bare tetragonal W2N(001), of the β-Mo2N type, ordered monolayer of the carboxylic acid C19H38O2 (R-COOH → RCOO* + ½ H2, R = octadecyl), 3.64 molecules per nm², 2 per cell by rev-vdW-DF2 (remark: this kind of calculation missed its lab check; such tilts were far too large) -> mean tilt of the tails from the surface normal 48.5 degrees